formula  space group  system  theory  result  lab value
O4Sr5  R-3m  -  r²SCAN  volume 20.3 Å³/atom  -
AlFe2Sb  P4/mmm  -  r2SCAN+rVV10  density 7.79 g/cm³; energy above competing phases 346 meV/atom; cohesive energy 3.92 eV/atom; states at Fermi level 0.40 per eV per atom  -
MgSe3Ti2  P63/mmc  -  r²SCAN  volume 19.5 Å³/atom  -
TaCr2Al  Fm-3m  -  r²SCAN  density 8.95 g/cm³; cohesive energy 4.72 eV/atom; states at Fermi level 0.40 per eV per atom  -
Si2VW  Ibam  -  r²SCAN  energy of formation -0.15 eV/atom  -
La2MgSnTe6  P4mm  -  r2SCAN+rVV10  volume 31.0 Å³/atom  -
BaTe2  I4/mcm  -  r²SCAN  net moment 0.00 μB/atom  -
Ca6NaNi3O12  C2  -  r2SCANh  energy of formation -2.31 eV/atom  -
Nb2O9V4  P1  -  r²SCAN  largest atomic moment 1.82 μB; magnetisation 0.00 T; lead of parallel spins over the best other order -225 meV per magnetic atom  -
α-Bi4Rh  -  -  r2SCAN+DMFT at 600 K with a fixed double counting  magnetic ions' share of the states at the poorer edge of the gap by DMFT, taken as 0 if there is no gap or a wide band sets it 0.00 %  -
Ge3N4  Fddd  -  r²SCAN  energy of formation 0.02 eV/atom  Ge3N4 (phase not stated): formation enthalpy = -15.1 kcal/mol (298 K)
Co3Fe2In  P-3m1  double counting: fixed, bands: pbesol, kelvin: 600  PBEsol+DMFT at 600 K with a fixed double counting  magnetic ions' share of the states at the poorer edge of the gap by DMFT, taken as 0 if there is no gap or a wide band sets it 0.00 %; mean lasting moment of the Fe atoms by DMFT 2.58 μB  -
Si5Sn  P-3m1  -  r²SCAN  volume 21.5 Å³/atom  -
HfSn4Ta3  Fmmm  -  r²SCAN  density 11.92 g/cm³; cohesive energy 5.58 eV/atom; states at Fermi level 0.276 per eV per atom  -
AcAgOSe  P4/nmm  -  r²SCAN  density 8.34 g/cm³; energy above competing phases -61 meV/atom; cohesive energy 5.16 eV/atom  -
Gd2VO5  C2/c  -  r2SCAN+U  largest atomic moment 6.84 μB; magnetisation 0.00 T; lead of parallel spins over the best other order -4 meV per magnetic atom  -
CsK2P  Fm-3m  -  LAK  net moment 0.00 μB/atom  -
V6WY  P-1  -  r²SCAN  volume 16.3 Å³/atom  -
MgHgZn2S4  I-4  (001) surface  r²SCAN  surface energy 0.51 J/m2  -
L12-ordered CoNi3  -  -  r²SCAN  volume 10.7 Å³/atom  -
B2Fe  Pmmn  compare: mixture  PBEsol against the same mixture relaxed again  energy in PBEsol above the mixture of its competing phases -37 meV per atom  -
Fe3O4  Cmcm  -  r2SCAN+U  gain of the lowest order found, collinear or not, over the try's own 0.6 meV per magnetic atom; gain of a non-collinear order with the crystal held 0.6 meV per magnetic atom; angle between the nearest spins that lie on no one line 32 °; gain of a non-collinear order over the lowest collinear one 0.6 meV per magnetic atom; gain of a non-coplanar order over the lowest flat or collinear one 0.0 meV per magnetic atom; lead of the lowest order, collinear or not, over parallel spins 107 meV per magnetic atom  -
GeSbSe  P-3m1  -  r2SCAN+rVV10  volume 27.9 Å³/atom  -
Ba5P3Zr2  I4/mmm  -  r²SCAN  energy of formation -0.86 eV/atom  -
Cu2HgO4  P-1  -  r2SCAN+rVV10  energy of formation -0.52 eV/atom  -
ordered Hg0.5Zn0.5As2  C2  -  r2SCAN+rVV10  density 6.68 g/cm³; cohesive energy 2.50 eV/atom  -
Ni5Pt7  P4/mmm  -  r²SCAN  growth of the moments for 1% more volume 1.25 %  -
Fe3Ge3Ti2V  Pnma  -  r²SCAN  volume 14.0 Å³/atom  -
IrO7Ta2  P1  -  r2SCAN+rVV10  net moment 0.00 μB/atom  -
As4Fe2Ni2Pd  Pmn21  -  r2SCAN+rVV10  largest atomic moment 2.17 μB; magnetisation 0.01 T; size of the spin polarisation at Fermi level 1 %; lead of parallel spins over the best other order -99 meV per magnetic atom  -
As4GeHgIn2  Pmn21  -  r²SCAN  net moment 0.00 μB/atom  -
La2N2S2Si  P-1  -  r2SCAN+rVV10  calculated band gap 1.21 eV  -